Si(111), with one F on each top Si atom, Cl atom (in Cl3Hf; bonded to Hf; one of 3 alike) of reacted HfCl4 (split into Cl3FHf (with F from the slab, on F) and Cl (on Si)), coverage 0.87 per nm²
functional: HSE06 ΔSCF on r2SCAN+rVV10 geometries
remark: its lab check passed, but had no case like this; an idealized termination; other products may be lower
core-level Cl 2p3/2 binding energy (from the vacuum level of the adsorbate-free surface, calibrated to one measured line): 205.18 eV

(0001) face of beta-Si₃N₄ bearing 6.0 NH₂ and 6.0 NH species per square nanometre, Cl atom (in Cl4Si2; bonded to Si; Cl-Si 2.11 Å; one of 3 alike) of the adsorbed product of the step N-H* + N-Si(SiCl3)Cl2* → (N)2Si(SiCl3)Cl* + HCl (earlier: Si2Cl6 binds at N-H and loses Cl as HCl; SiCl3 = trichlorosilyl), at a coverage of 0.67/nm²
functional: HSE06 ΔSCF on r2SCAN+rVV10 geometries
remark: its lab check passed, but had no case like this; the product may have lower forms
core-level Cl 2p3/2 binding energy (from the vacuum level of the adsorbate-free surface, calibrated to one measured line): 203.17 eV

hydroxylated monoclinic HfO₂(1̄11) surface (2.3 terminal OH/nm², 2.3 bridging OH/nm²), Cl atom (bonded to Si; one of 3 alike) of intact adsorbed Si2Cl6, at a coverage of 0.76/nm²
functional: PBEsol ΔSCF on r2SCAN+rVV10 geometries
remark: its lab check passed, but had no case like this; partly dissociated, with a bond stretched by over 18%; at best metastable, as a reacted form is lower
core-level Cl 2p3/2 binding energy (from the vacuum level of the adsorbate-free surface, calibrated to one measured line): 204.49 eV

AlN(10-10), with one NH2 on each top Al and one H on each top N, Cl atom (in Cl3Hf; bonded to Hf; accepting an H bond from N; one of 3 alike) of the adsorbed product of the step N-H* + HfCl4 → N-HfCl3* + HCl, coverage 1.08 per nm²
functional: r2SCAN ΔSCF on r2SCAN+rVV10 geometries
remark: its lab check passed, but had no case like this; the product may have lower forms
core-level Cl 2p3/2 binding energy (from the vacuum level of the adsorbate-free surface, calibrated to one measured line): 202.75 eV

0.25 ML O(fcc)/Ir(111)-(2×2), Cl atom (in CH3Cl2Si; bonded to Si) of reacted SiMeCl3 (split into CH3Cl2Si (on Ir and O) and Cl (on Ir)), at a coverage of 0.98/nm²
functional: PBEsol ΔSCF on r2SCAN+rVV10 geometries
remark: its lab check passed, but had no case like this; other products may be lower
core-level Cl 2p3/2 binding energy (from the Fermi level, calibrated to one measured line): 199.35 eV

a-InGaZnO₄ (6.9 OH/nm²), Cl atom (bonded to Al; accepting an H bond from O; one of 2 alike) of intact adsorbed AlCl3, at a coverage of 0.86/nm²
functional: r2SCAN ΔSCF on r2SCAN+rVV10 geometries
remark: its lab check passed, but had no case like this; one small patch, and a learned potential made the glass; the surface is metastable, as it has a lower form; a bond of the surface opens
core-level Cl 2p3/2 binding energy (from the vacuum level of the adsorbate-free surface, calibrated to one measured line): 203.90 eV

α-cristobalite SiO₂(101) surface with 4.9 single silanol groups per nm², Cl atom (bonded to Sn; 1.4 Å above the adsorbate-free surface's top heavy atom; one of 3 alike) of intact adsorbed SnCl4, at a coverage of 0.61/nm²
functional: r2SCAN ΔSCF on r2SCAN+rVV10 geometries
remark: its lab check passed, but had no case like this
core-level Cl 2p3/2 binding energy (from the vacuum level of the adsorbate-free surface, calibrated to one measured line): 205.22 eV

clean Rh(111) surface, Cl atom (in BCl2; bonded to B, and to Rh of the surface; one of 2 alike) of reacted BCl3 (split into BCl2 (on Rh) and Cl (on Rh)), at a coverage of 1.01/nm²
functional: RPBE ΔSCF on r2SCAN+rVV10 geometries
remark: its lab check passed, but had no case like this; other products may be lower
core-level Cl 2p3/2 binding energy (from the Fermi level, calibrated to one measured line): 198.87 eV

pristine RuAl(110), Cl atom (bonded to Zr, and to Ru of the surface; one of 4 alike) of intact adsorbed ZrCl4, at a coverage of 1.00/nm²
functional: RPBE ΔSCF on r2SCAN+rVV10 geometries
remark: its lab check passed, but had no case like this
core-level Cl 2p3/2 binding energy (from the Fermi level, calibrated to one measured line): 198.55 eV

clean Cu(111) surface, Cl atom (bonded to Si; one of 2 alike) of intact adsorbed SiCl2, at a coverage of 1.14/nm²
functional: r2SCAN ΔSCF on r2SCAN+rVV10 geometries
remark: its lab check passed, but had no case like this; at best metastable, as a reacted form is lower
core-level Cl 2p3/2 binding energy (from the Fermi level, calibrated to one measured line): 198.85 eV

bare (001) surface of C54-TiSi₂, Cl atom (bonded to 2 Ti of the surface) of adsorbed atomic Cl, at a coverage of 0.64/nm²
functional: r2SCAN ΔSCF on r2SCAN+rVV10 geometries
remark: its lab check passed, but had no case like this; the thin slab distorts; the surface is metastable, as it has a lower form; includes a rearrangement of the slab; a bond of the surface opens
core-level Cl 2p3/2 binding energy (from the Fermi level, calibrated to one measured line): 198.74 eV

pristine NiAl(110), Cl atom (bonded to In, and to Al of the surface; one of 2 alike) of intact adsorbed InCl3, at a coverage of 1.08/nm²
functional: RPBE ΔSCF on r2SCAN+rVV10 geometries
remark: its lab check passed, but had no case like this
core-level Cl 2p3/2 binding energy (from the Fermi level, calibrated to one measured line): 198.32 eV